Simulation summary

MACE-MPA-0 (machine-learned potential) predicts that Cd$_{5}$S$_{4}$Se (Immm) has a shear modulus (Hill average) of 29.74 GPa and a Young's modulus (Hill average) of 77.77 GPa. PET-OMat-S (machine-learned potential) gives VCr (Pm$\bar{3}$m) a shear modulus (Hill average) of 40.80 GPa, a Young's modulus (Hill average) of 114.8 GPa, an elastic constant C11 of 342.5 GPa, an elastic constant C12 of 138.5 GPa, an elastic constant C44 of 19.64 GPa and a Poisson's ratio (Hill average) of 0.407. GFN1-xTB (tight binding) gives 2H-WS2 (P63/mmc) (remark: doubtful: it relaxed to a cell whose proportions differ from the given one's by over 8%) a shear modulus (Hill average) of 36.71 GPa, a Young's modulus (Hill average) of 92.25 GPa, an elastic constant C11 of 204.3 GPa, an elastic constant C12 of 39.85 GPa and an elastic constant C13 of 15.09 GPa. Experimentally, WS2 (P63/mmc) has a Young's modulus of 302.4 GPa (monolayer). PBEsol gives Cd5HgTe6 (P3m1) a shear modulus (Hill average) of 13.67 GPa, a Young's modulus (Hill average) of 36.93 GPa, an elastic constant C11 of 60.71 GPa, an elastic constant C12 of 34.41 GPa and an elastic constant C13 of 27.50 GPa. rigid-ion Morse (force field) gives Ba$_{2}$ZrSnO$_{6}$ (P4/mmm) a shear modulus (Hill average) of 99.12 GPa, a Young's modulus (Hill average) of 248.3 GPa, an elastic constant C11 of 325.0 GPa, an elastic constant C12 of 88.82 GPa, an elastic constant C13 of 90.39 GPa and an elastic constant C33 of 315.1 GPa. MACE-MPA-0 (machine-learned potential) gives MgZn4O8 (F-43m) a shear modulus (Hill average) of 8.93 GPa, a Young's modulus (Hill average) of 25.66 GPa, an elastic constant C11 of 71.99 GPa, an elastic constant C12 of 64.46 GPa and an elastic constant C44 of 15.73 GPa. PET-OMAD-S (machine-learned potential) gives Ta$_{5}$NbN$_{6}$ (Pmm2) a shear modulus (Hill average) of 199.0 GPa, a Young's modulus (Hill average) of 492.4 GPa, a Poisson's ratio (Hill average) of 0.237, a longitudinal speed of sound in a polycrystal of 6.408 km/s, a transverse speed of sound in a polycrystal of 3.761 km/s and an elastic Debye temperature of 564.4 K. MACE-MPA-0 (machine-learned potential) gives HfTa$_{2}$O$_{6}$ (P$\bar{3}$m1) (remark: doubtful: it relaxed to a cell whose proportions differ from the given one's by over 8%) a shear modulus (Hill average) of 75.14 GPa, a Young's modulus (Hill average) of 207.7 GPa, an elastic constant C11 of 388.1 GPa, an elastic constant C12 of 218.7 GPa, an elastic constant C13 of 270.6 GPa and an elastic constant C33 of 342.1 GPa. PBE predicts that Cu$_{3}$TaSe$_{4}$ (P$\bar{4}$3m) has a shear modulus (Hill average) of 21.26 GPa, a Young's modulus (Hill average) of 52.46 GPa, an elastic constant C11 of 71.14 GPa, an elastic constant C12 of 13.68 GPa and an elastic constant C44 of 17.35 GPa. PBEsol predicts that Sc$_{2}$GaAlO$_{6}$ (R3) has a shear modulus (Hill average) of 94.58 GPa, a Young's modulus (Hill average) of 245.9 GPa, an elastic constant C11 of 357.8 GPa, an elastic constant C12 of 161.2 GPa and an elastic constant C13 of 129.1 GPa. PET-OMat-S (machine-learned potential) gives La$_{2}$MnAlO$_{6}$ (P4/mmm) a shear modulus (Hill average) of 82.30 GPa, a Young's modulus (Hill average) of 211.4 GPa, an elastic constant C11 of 289.1 GPa, an elastic constant C12 of 111.8 GPa, an elastic constant C13 of 130.4 GPa and an elastic constant C33 of 181.3 GPa. PET-OMat-S+D3(BJ) (machine-learned potential) predicts that Cd$_{5}$SeTe$_{4}$ (I$\bar{4}$) has a shear modulus (Hill average) of 12.25 GPa, a Young's modulus (Hill average) of 33.46 GPa, an elastic constant C11 of 54.82 GPa, an elastic constant C12 of 32.84 GPa, an elastic constant C13 of 36.97 GPa and an elastic constant C33 of 50.60 GPa. PET-OMat-S (machine-learned potential) predicts that Mg$_{2}$CdZnSe$_{4}$ (Pm) has a shear modulus (Hill average) of 18.34 GPa and a Young's modulus (Hill average) of 48.67 GPa. GFN1-xTB (tight binding) predicts that SbAl$_{5}$P$_{3}$As$_{3}$ (Cm) has a shear modulus (Hill average) of 28.88 GPa, a Young's modulus (Hill average) of 76.73 GPa, a Poisson's ratio (Hill average) of 0.328, a longitudinal speed of sound in a polycrystal of 5.381 km/s, a transverse speed of sound in a polycrystal of 2.720 km/s and an elastic Debye temperature of 332.5 K. PET-MAD-S 1.6 (machine-learned potential) predicts that BaBr2 (Fm-3m) (on the lattice of BaCl2) has a shear modulus (Hill average) of 11.43 GPa, a Young's modulus (Hill average) of 31.92 GPa, an elastic constant C11 of 75.08 GPa, an elastic constant C12 of 39.34 GPa, an elastic constant C44 of 8.41 GPa and a Poisson's ratio (Hill average) of 0.396. PET-OMAD-S (machine-learned potential) predicts that HfWTi$_{2}$Si$_{4}$ (Pm) has a shear modulus (Hill average) of 100.7 GPa, a Young's modulus (Hill average) of 251.0 GPa, a Poisson's ratio (Hill average) of 0.247, a longitudinal speed of sound in a polycrystal of 6.130 km/s, a transverse speed of sound in a polycrystal of 3.554 km/s and an elastic Debye temperature of 477.7 K.